Within r²SCAN, Ta3Nb2Pt (Cmmm) is found to have a mean distance from Ta to its 8 nearest neighbours of 2.827 Å.

Within r²SCAN, Nb$_{3}$Ta$_{5}$Sc (Imm2) is found to have a mean distance from Ta to its 8 nearest neighbours of 2.882 Å.

MoTa$_{9}$ (C2/m) was studied in r²SCAN, where its mean distance from Ta to its 8 nearest neighbours equals 2.850 Å.

Within r²SCAN, W$_{2}$Ta$_{6}$Nb (Immm) is found to have a mean distance from Ta to its 8 nearest neighbours of 2.851 Å.

WNb$_{5}$Ta (Cm) was studied in r²SCAN, where its mean distance from Ta to its 8 nearest neighbours equals 2.859 Å and its mean distance from Nb to its 8 nearest neighbours equals 2.845 Å.

Ta2PtGe2 (C2/m) was studied in r²SCAN, where its mean distance from Ta to its 8 nearest neighbours equals 2.800 Å.

VTa$_{4}$Si (Amm2) was studied in r²SCAN, where its mean distance from Ta to its 8 nearest neighbours equals 2.789 Å.

Within r²SCAN+D3(BJ), Ta3NbSeS11 (Pm) is found to have a mean distance from Ta to its 8 nearest neighbours of 2.552 Å and a mean distance from Nb to its 8 nearest neighbours of 2.522 Å.

Within r²SCAN, AuNb$_{3}$Ta$_{2}$ (Cmmm) is found to have a mean distance from Ta to its 8 nearest neighbours of 2.841 Å.